Computed values

* orthorhombic NbRh3Zn2 (Cmmm): DFT-r2SCAN plasma frequency 2.24 eV, rms Fermi velocity 3.19 ×10⁵ m/s, resistivity times mean free path 35.7 ×10⁻¹⁶ Ω m², lowest plasma frequency 1.90 eV, highest plasma frequency 2.45 eV, resistivity times mean free path along best axis 31.1 ×10⁻¹⁶ Ω m²
* monoclinic MgIrGa3 (P21/m): DFT-r2SCAN volume 16.9 Å³/atom
* MnPd7 (Fm-3m): DFT-r2SCAN unscreened plasma energy of free electrons 6.18 eV, lowest plasmon 7.93 eV, plasmonic quality −ε1/ε2 at 633 nm 0.84, sunlight absorbed by an opaque piece 28 %, daylight through a 10 nm film 27 %, mean interband ε2 from 800 to 2500 nm 40
* Ba12Pd6Sb (Im-3): DFT-r2SCAN nearest neighbours (Pd–Pd) 2.75 Å, nearest neighbours (Ba–Pd) 3.13 Å, nearest neighbours (Ba–Sb) 4.07 Å
* rhombohedral Sc3ZrPd4 (R-3m): DFT-r2SCAN bulk modulus 121 GPa
* trigonal Cs3Mg2CdCl9 (P-3m1): DFT-HSE06 calculated least direct gap 4.79 eV, calculated band gap with spin-orbit coupling 4.60 eV
* tetragonal W2CrMn5B2 (P4/mbm): DFT-r2SCAN formation energy -0.08 eV/atom
* V7Al (R-3m): DFT-r2SCAN elastic constant (C11) 208 GPa, elastic constant (C12) 91.9 GPa, elastic constant (C13) 89.8 GPa, elastic constant (C33) 175 GPa, elastic constant (C44) 50.2 GPa, elastic constant (C14) 1.5 GPa